DFT results

According to r2SCAN+rVV10//rev-vdW-DF2, F/Rh(100) adlayer system with atomic F (1.16 nm² of surface per periodic cell) has an average formation energy per adsorbate with respect to F₂ gas, 0.9 adsorbates/nm² of -3.13 eV, an average formation energy per adsorbate with respect to F₂ gas, 2.6 adsorbates/nm² of -3.14 eV, an average formation energy per adsorbate with respect to F₂ gas, 5.2 adsorbates/nm² of -3.11 eV, an average formation energy per adsorbate with respect to F₂ gas, 7.7 adsorbates/nm² of -3.05 eV, an average formation energy per adsorbate with respect to F₂ gas, 10.3 adsorbates/nm² of -2.96 eV and an average formation energy per adsorbate with respect to F₂ gas, 13.8 adsorbates/nm² of -2.81 eV.